Calculated properties

r2SCAN+rVV10 run on As1 Br1 Ga1 (space group P-3m1) finished: density = 4.57 g/cc, ΔE vs. competing phases = 39 meV/atom, cohesive energy per atom = 3.09 eV atom⁻¹
HSE06 run on ThTi2O6 (space group C2/m) finished: static dielectric constant κ = 30
HSE06 run on NaMoO2(AsO4) (space group Pca21) finished: calculated VBM–CBM gap = 4.2 eV
HSE06 run on β-yttrium disilicate finished: calculated VBM–CBM gap = 6.6 eV